Ag5Al6 (space group C2/m)
functional: PET-OMat-S (machine-learned potential)
formation energy: -0.04 eV/atom

HfB (space group Cmcm)
functional: DFT-HSE06
remark: doubtful: it includes the strain energy of another functional's geometry
formation energy: -0.77 eV/atom
experiment: HfB (phase not stated): formation enthalpy = -47 kcal/mol (298 K)

tetragonal Cu8Au (space group I4/mmm, no. 139)
functional: PET-OMAD-S (machine-learned potential)
formation energy: -0.01 eV/atom

tetragonal ZnPd4Pt4 (space group I4/mmm, no. 139)
functional: DFT (LDA)
remark: doubtful: it includes the strain energy of another functional's geometry
formation energy: -0.14 eV/atom

orthorhombic perovskite lead zirconium oxide (space group Pbam, no. 55)
functional: MACE-MPA-0 (machine-learned potential)
formation energy: -2.60 eV/atom

tetragonal CuK2O2 (space group I4/mmm, no. 139)
functional: SevenNet-0 (machine-learned potential)
formation energy: -1.10 eV/atom

orthorhombic Rh3IrV6 (space group Amm2, no. 38)
functional: DFT-PBEsol
formation energy: -0.27 eV/atom

cubic PdSrP (space group P213, no. 198)
functional: r2SCAN+SOC
remark: doubtful: it includes the strain energy of another functional's geometry
formation energy: -1.10 eV/atom

tetragonal Ni4Ti (space group I4/m, no. 87)
functional: WC
remark: doubtful: it includes the strain energy of another functional's geometry
formation energy: -0.32 eV/atom

monoclinic Al6PtNiCo4 (space group C2/m, no. 12)
functional: DFT-HSE06
remark: doubtful
formation energy: -0.69 eV/atom

rhombohedral InSb2Se (space group R3m, no. 160), two-dimensional structure, layer number N = 1
functional: HSE06+D3(BJ)
remark: doubtful: it includes the strain energy of another functional's geometry
formation energy: -0.03 eV/atom

MnIr2Ni6 (space group P-1)
functional: DFT (LDA)
remark: not the ground state; doubtful: it includes the strain energy of another functional's geometry
formation energy: 0.03 eV/atom

CrRuIrGa (space group F-43m)
functional: DFT-PBEsol
remark: not the ground state
formation energy: -0.24 eV/atom

monoclinic Nb3Ti2N5 (space group C2/m, no. 12)
functional: DFT-HSE06
remark: doubtful: it includes the strain energy of another functional's geometry
formation energy: -1.37 eV/atom

hexagonal Ag3Pd (space group P63/mmc, no. 194)
functional: optB86b-vdW
remark: doubtful: it includes the strain energy of another functional's geometry
formation energy: -0.05 eV/atom

monoclinic GaAl3BP5 (space group Cm, no. 8)
functional: DFT-r2SCAN
formation energy: -0.53 eV/atom

cubic Al12NbTi3 (space group Im-3m, no. 229)
functional: DFT-PBEsol
formation energy: -0.35 eV/atom

LiCdBO3 (space group P-1)
functional: DFT-PBEsol
formation energy: -1.99 eV/atom

monoclinic Al4InSc3N8 (space group Pm, no. 6)
functional: DFT (LDA)
remark: doubtful: it includes the strain energy of another functional's geometry
formation energy: -1.61 eV/atom

tetragonal Ga2GeSe (space group I-42d, no. 122)
functional: MACE-MPA-0 (machine-learned potential)
formation energy: -0.25 eV/atom

rhombohedral TlAcSe2 (space group R-3m, no. 166)
functional: PET-MAD-S 1.6 (machine-learned potential)
formation energy: -1.61 eV/atom

rhombohedral Zn6CuPtBa2 (space group R-3m, no. 166)
functional: DFT (LDA)
formation energy: -0.24 eV/atom

orthorhombic Zn3S2Se (space group Cmc21, no. 36)
functional: r2SCAN+SOC
formation energy: -0.94 eV/atom

tetragonal Mg6YLa (space group P4/mmm, no. 123)
functional: SevenNet-0 (machine-learned potential)
formation energy: -0.09 eV/atom